Task: estimate the r2SCAN meta-GGA result for an interstitial tungsten atom (Wᵢ) in C-type Y₂O₃.
Answer: nearest-neighbour W–O distance, charge state 0 2.28 angstrom

Q: What does HSE06 hybrid DFT give for H interstitial near the interface of SiO₂ and Si₀.₇₅Ge₀.₂₅(001) strained to Si (host a-SiO₂, depth from interface 1: 5.4 Å, bonded neighbors: 1 O at q = +1, 1 Si at q = -1) (remark: one site in one model; its depth differs with its charge; this method missed its lab check; includes rebonding)?
A: The configuration coordinate displacement ΔQ for the +1/-1 transition is 6.7 amu^½ Å.

Q: What does HISS give for fluorine at the carbon position (F_C) in 4H-SiC [P6₃mc, #186] (C site with quasi-cubic stacking, spin magnetic moments of 1 μB in the 0 charge state and 0 μB in the -1 charge state, with the -1 state in a metastable atomic configuration)?
A: The configuration coordinate displacement ΔQ for the 0/-1 transition is 1.25 amu^½ Å and the maximum ionic displacement between the 0 and -1 charge states is 0.17 angstrom.

Q: What does r2SCAN+rVV10 give for magnesium and titanium co-doped GaN, rocksalt phase, at 4.17% and 4.17% of the cation sites, respectively (zero stress, one Ga₄₄Mg₂Ti₂N₄₈ special quasirandom structure (SQS))?
A: The average effective coordination number of N is 6.0 and the average bond length lav of N is 2.106 angstrom.

Task: estimate the harmonic transition-state theory on optB88-vdW//rev-vdW-DF2 result for the loss of one H atom from adsorbed CH₃C(CH)C(CH₂)CH₂ to the Ru(101̄5) surface, leaving CH₃C(C)C(CH₂)CH₂* and H* (remark: the same calculation in rev-vdW-DF2 missed its lab check on barriers).
Answer: log10 kf(200 °C) in s⁻¹ 11.9, log10 kf(300 °C) in s⁻¹ 12.2, log10 kf(400 °C) in s⁻¹ 12.3 and common logarithm of the rate constant of the back reaction in s⁻¹ per site, at 300 °C and unit coverages 5.5

Task: estimate the transition-state theory on r2SCAN+rVV10 result for the etch step (*O)SiF3 + CF4(g) → *OCF3 + SiF4(g) (CF4 breaking the last Si-O back bond; once the site has reacted with 2 HF) on amorphous SiO₂ surface with a coverage of 4.1 OH/nm² (reaction site: Si, initial bonds to F: 1.56, 1.57 and 1.57 Å, to O: 1.60 Å, bond broken: 1.60 Å, cell area: 1.45 nm²) (remark: this method missed its lab check on barriers; one patch of a glass that a learned potential made; one site of one small amorphous model; the surface is metastable, as it has a lower form).
Answer: log10 reaction rate (s⁻¹ per free site, from gas, 1 Torr, 25 °C) -41.0, log10 reaction rate (s⁻¹ per free site, from gas, 1 Torr, 250 °C) -22.7, log10 reaction rate (s⁻¹ per free site, from gas, 1 Torr, 600 °C) -12.7, log₁₀[k(25 °C)/s⁻¹] for reaction from the adsorbed complex -35.2, log₁₀[k(250 °C)/s⁻¹] for reaction from the adsorbed complex -15.1 and log₁₀[k(600 °C)/s⁻¹] for reaction from the adsorbed complex -4.3

Q: What does LAK + Boltzmann transport with a constant mean free path give for LaHg3 [P63/mmc] (r2SCAN structure) (remark: the same calculation in r2SCAN missed its lab check; the mean Hall coefficient's sign depends on the scattering that is assumed)?
A: The low-field Hall coefficient R0 for H ∥ a at T = 295 K is 0.199 ×10⁻¹⁰ m³/C, the 295 K low-field ordinary Hall coefficient (B along c, electrons negative, holes positive) is 1.17 ×10⁻¹⁰ m³/C and the direction-averaged ordinary low-field Hall coefficient RH at 295 K (negative for electrons) is 0.523 ×10⁻¹⁰ m³/C.

Task: estimate the HSE06+rVV10 on r2SCAN+rVV10 geometries result for Li single atom on pristine 1T-phase HfSe₂ monolayer, free-standing (adsorption configuration, supercell of 48 atoms excluding the adatom) (remark: the spin state depends on the k-mesh).
Answer: highest occupied molecular orbital (HOMO) energy with respect to the vacuum on the atom's side of the sheet -4.68 eV and bottom empty electronic level, measured from the vacuum level on the side where the atom sits -4.45 eV